When TcCuCa2O6 [P21/c] is calculated with r2SCAN+U, the ΔE_hull is 26 meV atom⁻¹ and the density ρ is 4.90 g/cm^3.
We ran r2SCAN+rVV10 on InSr2SbTe5 [Cmc21] and found that its electron DOS mass mde is 0.25 m₀, its Nc at room temperature is 3.2e+18 cm⁻³, its energy offset of the second conduction band from the first is 0.25 eV, its mh* is 0.38 m₀, its hole DOS mass mdh is 0.90 m₀ and its Nv at room temperature is 2.1e+19 cm⁻³.
When AlGaZn [Amm2] is calculated with DFT (r2SCAN), the volume per atom is 16.3 Å^3/atom.
We ran DFT (r2SCAN) on BiGa2Au9 [P6/mmm] and found that its imaginary dielectric function ε2 (interband only) at 3 eV is 9.9 and its imaginary dielectric function ε2 (interband only) at 5 eV is 5.4.
We ran r2SCAN+U on TlPuO5As [C2/c] and found that its μ_0M_s is 0.35 T.
When Sr2GeTeSe5 [Cmc21] is calculated with r2SCAN+rVV10, the number of 4p electrons per selenium atom in filled states is 4.8 and the selenium 4p band centre (filled states only, Fermi level at zero) is -2.96 eV.
We ran hybrid DFT (HSE06) on CuLa3GeSe7 [P63] and found that its computed min. direct gap is 2.21 eV and its computed SOC-corrected band gap is 2.07 eV. Experiment gives CuLa3GeSe7 (P63) a band gap of 2.0 eV (hexagonal, approximate value).
We ran r2SCAN+rVV10 on C6H6N2O4 [Pc] and found that its electron DOS mass mde is 13 m₀, its Nc at room temperature is 1.2e+21 cm⁻³, its energy offset of the second conduction band from the first is 0.00 eV, its mh* is 10 m₀, its hole DOS mass mdh is 10 m₀ and its Nv at room temperature is 8.4e+20 cm⁻³.